DFT results

DFT-r2SCAN predicts that In2CuO4 in P4/ncc (remark: not the ground state) has a lowest Γ-point phonon frequency excluding acoustic modes (imaginary reported as negative) of 88.30 cm-1.

DFT-HSE06 gives Ni6BSn2 in Fm-3m a lowest Γ-point phonon frequency excluding acoustic modes (imaginary reported as negative) of 97.80 cm-1.

PET-OMat-S (machine-learned potential) predicts that TaVB4 in Immm has a lowest Γ-point phonon frequency excluding acoustic modes (imaginary reported as negative) of -42.58 cm-1.

DFT-PBEsol predicts that Mg4Au2In in R-3m has a lowest Γ-point phonon frequency excluding acoustic modes (imaginary reported as negative) of 52.98 cm-1.

PET-OMat-S (machine-learned potential) gives ordered Ga0.5Al0.5As0.25Sb0.75 in P3m1 a lowest Γ-point phonon frequency excluding acoustic modes (imaginary reported as negative) of 38.90 cm-1.

DFT-PBEsol gives CaBr3 in P-1 a lowest Γ-point phonon frequency excluding acoustic modes (imaginary reported as negative) of 37.55 cm-1, an average electronic part of the relative permittivity of 4.331 and a n∞ (orientational average) of 2.081.

DFT-PBEsol predicts that Sr2CrNbO6 in C2/m (uniaxially strained by +2% along [010]) (remark: not the ground state) has a lowest Γ-point phonon frequency excluding acoustic modes (imaginary reported as negative) of -37.40 cm-1.

HISS+SOC gives VZn2Al in P4/mmm (on the lattice of NbZn2Al) a lowest Γ-point phonon frequency excluding acoustic modes (imaginary reported as negative) of 142.8 cm-1.

DFT-PBEsol gives γ′-TaCo3 (under biaxial strain of +0.8% in the (111) plane) a lowest Γ-point phonon frequency excluding acoustic modes (imaginary reported as negative) of 168.5 cm-1.

DFT-PBEsol gives ordered BeZn0.5Hg0.5S2 in P-42m (under biaxial strain of -0.5% in the (001) plane) a lowest Γ-point phonon frequency excluding acoustic modes (imaginary reported as negative) of 65.67 cm-1, an average electronic part of the relative permittivity of 6.626, a n∞ (orientational average) of 2.574 and a refractive index difference ne − no of 0.075.

DFT-HSE06 predicts that Mg3GaN in Pm-3m has a lowest Γ-point phonon frequency excluding acoustic modes (imaginary reported as negative) of 165.9 cm-1.

DFT-r2SCAN gives K2BaMo2O8 in R-3m (uniaxially strained by +1% along [1-100]) a lowest Γ-point phonon frequency excluding acoustic modes (imaginary reported as negative) of -29.73 cm-1, an average electronic part of the relative permittivity of 2.932 and a n∞ (orientational average) of 1.712.